Calculated properties

## a-In-Zn-O (cation ratio In:Zn = 1:1), In atom (bonded to 6 O at 2.11 to 2.40 Å), defect-free, quenched sample 5
r2SCAN results
remark: such values missed their lab check, which had only other elements; a learned potential made the glass
¹¹⁵In NQCC (C_Q): -207 MHz
EFG asymmetry parameter η: 0.60

## non-crystalline In–Ga–Zn oxide with [In]:[Ga]:[Zn] = 4:1:1, In atom (bonded to 4 O; 3.61 Å from the defect) at an O vacancy with one H 2.5 Å away (charge -1; as H on metal; the missing O was bonded to 4 In; the metals nearest to the vacant site are In at 1.9 Å, In at 2.0 Å, In at 2.0 Å, In at 2.4 Å and In at 3.7 Å)
LAK on r2SCAN geometries results
remark: such values missed their lab check, which had only other elements; a learned potential made the glass; the structure isn't a minimum in HSE06; it may ionize in a larger cell; metals trap two of the electrons, and in HSE06 such forms are almost never as stable as charge +1; includes a lasting rearrangement of the glass
¹¹⁵In NQCC (C_Q): -256 MHz

## a-In-Ga-O (cation ratio In:Ga = 3:1), In atom (bonded to 6 O; 3.63 Å from the defect) at interstitial H (charge -1; as H on metal; nearest metals Ga at 1.7 Å, In at 2.3 Å, Ga at 2.9 Å, Ga at 3.2 Å and In at 3.3 Å)
HSE06 on r2SCAN geometries results
remark: such values missed their lab check, which had only other elements; a learned potential made the glass; usually not the lowest form at this charge
¹¹⁵In NQCC (C_Q): 134 MHz

## a-In-Ga-O (cation ratio In:Ga = 1:2), In atom (bonded to 5 O; 3.58 Å from the defect) at an O vacancy holding one H (charge +1; as H on metal; the missing O was bonded to 2 In and 2 Ga; nearest metals Ga at 1.9 Å, In at 2.1 Å, In at 2.3 Å, Ga at 2.5 Å and Ga at 3.7 Å)
LAK on r2SCAN geometries results
remark: such values missed their lab check, which had only other elements; a learned potential made the glass; the structure isn't a minimum in HSE06
¹¹⁵In NQCC (C_Q): 197 MHz

## amorphous In-Ga-Zn oxide (In:Ga:Zn = 10:1:1), In atom (bonded to 5 O; 3.78 Å from the defect) at an O vacancy (charge +2; the missing O was bonded to 4 In; nearest metals In at 2.2 Å, In at 2.4 Å, In at 2.7 Å, In at 2.8 Å and In at 3.5 Å)
LAK on r2SCAN geometries results
remark: such values missed their lab check, which had only other elements; a learned potential made the glass
¹¹⁵In NQCC (C_Q): 193 MHz

## amorphous In-Zn oxide (In:Zn = 1:5), In atom (bonded to 5 O; 3.65 Å from the defect) at an O vacancy holding one H (charge +1; as H on metal; the missing O was bonded to 2 In and 2 Zn; nearest metals Zn at 1.9 Å, In at 2.2 Å, In at 2.4 Å, Zn at 2.7 Å and Zn at 3.6 Å)
HSE06 on r2SCAN geometries results
remark: such values missed their lab check, which had only other elements; a learned potential made the glass
¹¹⁵In NQCC (C_Q): 342 MHz

## non-crystalline In–Ga–Zn oxide with [In]:[Ga]:[Zn] = 2:3:1, In atom (bonded to 6 O; 3.89 Å from the defect) at interstitial H (charge -1; as H on metal; nearest metals Zn at 1.6 Å, Zn at 1.8 Å, In at 2.6 Å, Ga at 3.1 Å and Ga at 3.4 Å)
LAK on r2SCAN geometries results
remark: such values missed their lab check, which had only other elements; a learned potential made the glass; usually not the lowest form at this charge; includes a lasting rearrangement of the glass
¹¹⁵In NQCC (C_Q): -90 MHz

## non-crystalline In–Ga–Zn oxide with [In]:[Ga]:[Zn] = 5:1:3, In atom (bonded to 5 O; 2.18 Å from the defect) at an O vacancy holding one H (charge -1; as H on metal; the missing O was bonded to 4 In; nearest metals In at 1.7 Å, In at 1.8 Å, In at 2.2 Å, In at 2.4 Å and Zn at 3.2 Å)
LAK on r2SCAN geometries results
remark: such values missed their lab check, which had only other elements; a learned potential made the glass; it may ionize in a larger cell; metals trap two of the electrons, and in HSE06 such forms are almost never as stable as charge +1
¹¹⁵In NQCC (C_Q): 193 MHz

## amorphous In-Ga-Zn oxide (In:Ga:Zn = 1:2:1), In atom (bonded to 6 O; 2.79 Å from the defect) at an O vacancy holding two H (charge +2; as one H on metal and a hydroxyl; the missing O was bonded to 2 Ga and 1 Zn; nearest metals Ga at 1.6 Å, Zn at 2.7 Å, Ga at 2.8 Å, Ga at 2.8 Å and Ga at 3.1 Å)
LAK on r2SCAN geometries results
remark: such values missed their lab check, which had only other elements; a learned potential made the glass
¹¹⁵In NQCC (C_Q): -201 MHz

## a-In-Zn-O (cation ratio In:Zn = 2:1), In atom (bonded to 6 O; 2.93 Å from the defect) at an O vacancy holding two H (charge +2; as one H on metal and a hydroxyl; the missing O was bonded to 4 In; nearest metals In at 2.1 Å, In at 2.3 Å, In at 2.3 Å, In at 2.7 Å and Zn at 3.7 Å)
r2SCAN results
remark: such values missed their lab check, which had only other elements; a learned potential made the glass
¹¹⁵In NQCC (C_Q): -207 MHz
EFG asymmetry parameter η: 0.38

## a-In-Zn-O (cation ratio In:Zn = 1:2), In atom (bonded to 5 O; 3.91 Å from the defect) at interstitial H (charge -1; as H on metal; nearest metals Zn at 1.6 Å, In at 1.8 Å, Zn at 2.3 Å, Zn at 3.3 Å and In at 3.4 Å)
HSE06 on r2SCAN geometries results
remark: such values missed their lab check, which had only other elements; a learned potential made the glass; usually not the lowest form at this charge
¹¹⁵In NQCC (C_Q): 225 MHz

## amorphous In-Zn oxide (In:Zn = 5:1), In atom (bonded to 5 O at 2.04 to 2.29 Å), defect-free, quenched sample 4
HSE06 on r2SCAN geometries results
remark: such values missed their lab check, which had only other elements; a learned potential made the glass
¹¹⁵In NQCC (C_Q): -204 MHz

## non-crystalline In–Ga–Zn oxide with [In]:[Ga]:[Zn] = 1:3:6, In atom (with a share of the trapped electrons; neighbours O at 2.15, 2.25, 2.27 and 2.55 Å; nearest metal Zn at 2.73 Å; 1.64 Å from the defect) at an O vacancy with one H 3.6 Å away (charge -1; as H on metal; the missing O was bonded to 4 Zn; the metals nearest to the vacant site are Zn at 1.6 Å, In at 1.6 Å, Zn at 1.9 Å, Zn at 3.3 Å and Zn at 3.5 Å)
r2SCAN results
remark: such values missed their lab check, which had only other elements; a learned potential made the glass; metals trap two of the electrons, and in HSE06 such forms are almost never as stable as charge +1
¹¹⁵In NQCC (C_Q): -300 MHz
EFG asymmetry parameter η: 0.23

## non-crystalline In–Ga–Zn oxide with [In]:[Ga]:[Zn] = 3:1:1, In atom (bonded to 6 O; 2.88 Å from the defect) at an O vacancy holding two H (charge 0; as two H on metals; the missing O was bonded to 4 In; nearest metals In at 2.1 Å, In at 2.2 Å, In at 2.4 Å, In at 2.6 Å and In at 3.8 Å)
HSE06 on r2SCAN geometries results
remark: such values missed their lab check, which had only other elements; a learned potential made the glass; the structure isn't a minimum in HSE06
¹¹⁵In NQCC (C_Q): 239 MHz

## a-In-Ga-O (cation ratio In:Ga = 1:1), In atom (bonded to 5 O; 3.58 Å from the defect) at interstitial H (charge +1; as a hydroxyl; nearest metals Ga at 2.5 Å, In at 2.7 Å, In at 2.7 Å, Ga at 2.8 Å and In at 3.1 Å)
HSE06 on r2SCAN geometries results
remark: such values missed their lab check, which had only other elements; a learned potential made the glass
¹¹⁵In NQCC (C_Q): 327 MHz

## a-In-Ga-O (cation ratio In:Ga = 1:5), In atom (bonded to 6 O and 1 H; to 6 O without the defect; 1.94 Å from the defect) at interstitial H (charge -1; as H on metal; nearest metals Ga at 1.9 Å, In at 1.9 Å, Ga at 3.0 Å, Ga at 3.2 Å and Ga at 3.5 Å)
HSE06 on r2SCAN geometries results
remark: such values missed their lab check, which had only other elements; a learned potential made the glass; usually not the lowest form at this charge; the sign means little, as η is near 1
¹¹⁵In NQCC (C_Q): -178 MHz

## non-crystalline In–Ga–Zn oxide with [In]:[Ga]:[Zn] = 1:4:1, In atom (bonded to 5 O; 3.69 Å from the defect) at an O vacancy holding two H (charge 0; as two H on metals; the missing O was bonded to 3 Ga; nearest metals Ga at 2.1 Å, Ga at 2.3 Å, Ga at 2.9 Å, Zn at 3.0 Å and Ga at 3.2 Å)
HSE06 on r2SCAN geometries results
remark: such values missed their lab check, which had only other elements; a learned potential made the glass; includes a lasting rearrangement of the glass
¹¹⁵In NQCC (C_Q): -211 MHz

## amorphous In-Ga oxide (In:Ga = 2:1), In atom (bonded to 6 O at 2.07 to 2.31 Å), defect-free, quenched sample 4
r2SCAN results
remark: such values missed their lab check, which had only other elements; a learned potential made the glass
¹¹⁵In NQCC (C_Q): 160 MHz
EFG asymmetry parameter η: 0.82

## low-density a-InGaZnO4 model with ρ = 5.53 g·cm⁻³, In atom (bonded to 5 O; 3.30 Å from the defect) at an O vacancy with one H 2.2 Å away (charge -1; as H on metal; the missing O was bonded to 2 In and 1 Ga; the metals nearest to the vacant site are In at 1.4 Å, In at 1.9 Å, Ga at 2.9 Å, Zn at 3.0 Å and Ga at 3.1 Å)
r2SCAN results
remark: such values missed their lab check, which had only other elements; a learned potential made the glass; it may ionize in a larger cell; metals trap two of the electrons, and in HSE06 such forms are almost never as stable as charge +1; the sign means little, as η is near 1
¹¹⁵In NQCC (C_Q): -105 MHz
EFG asymmetry parameter η: 1

## glassy In2O3, In atom (with a share of the trapped electrons; neighbours O at 2.12, 2.17 and 2.19 Å; nearest metal In at 3.19 Å; 2.94 Å from the defect) at interstitial H (charge -1; as a hydroxyl; nearest metals In at 2.6 Å, In at 2.7 Å, In at 2.7 Å, In at 2.9 Å and In at 3.5 Å)
HSE06 on r2SCAN geometries results
remark: such values missed their lab check, which had only other elements; a learned potential made the glass; it may ionize in a larger cell; metals trap two of the electrons, and in HSE06 such forms are almost never as stable as charge +1; includes a lasting rearrangement of the glass
¹¹⁵In NQCC (C_Q): 263 MHz
EFG asymmetry parameter η: 0.19

## non-crystalline In–Ga–Zn oxide with [In]:[Ga]:[Zn] = 2:1:2, In atom (bonded to 5 O; to 6 O without the defect; 2.12 Å from the defect) at an O vacancy with one H 2.1 Å away (charge -1; as H on metal; the missing O was bonded to 3 In and 1 Zn; the metals nearest to the vacant site are Zn at 1.7 Å, In at 1.7 Å, In at 2.1 Å, In at 2.6 Å and Zn at 3.6 Å)
r2SCAN results
remark: such values missed their lab check, which had only other elements; a learned potential made the glass; it may ionize in a larger cell; metals trap two of the electrons, and in HSE06 such forms are almost never as stable as charge +1
¹¹⁵In NQCC (C_Q): 193 MHz
EFG asymmetry parameter η: 0.33

## non-crystalline In–Ga–Zn oxide with [In]:[Ga]:[Zn] = 2:1:3, In atom (bonded to 6 O; 3.94 Å from the defect) at interstitial H (charge -1; as a hydroxyl; nearest metals Zn at 2.5 Å, Zn at 2.6 Å, Zn at 2.6 Å, Ga at 2.7 Å and In at 2.7 Å)
HSE06 on r2SCAN geometries results
remark: such values missed their lab check, which had only other elements; a learned potential made the glass; it may ionize in a larger cell; metals trap two of the electrons, and in HSE06 such forms are almost never as stable as charge +1
¹¹⁵In NQCC (C_Q): -228 MHz

## a-In-Zn-O (cation ratio In:Zn = 1:3), In atom (bonded to 6 O; 2.95 Å from the defect) at interstitial H (charge +1; as a hydroxyl; nearest metals Zn at 2.4 Å, Zn at 2.4 Å, Zn at 2.6 Å, In at 2.6 Å and In at 2.9 Å)
r2SCAN results
remark: such values missed their lab check, which had only other elements; a learned potential made the glass
¹¹⁵In NQCC (C_Q): 289 MHz
EFG asymmetry parameter η: 0.51

## non-crystalline In–Ga–Zn oxide with [In]:[Ga]:[Zn] = 2:1:1, In atom (bonded to 6 O at 2.03 to 2.42 Å), defect-free, quenched sample 8
HSE06 on r2SCAN geometries results
remark: such values missed their lab check, which had only other elements; a learned potential made the glass; the sign means little, as η is near 1
¹¹⁵In NQCC (C_Q): -363 MHz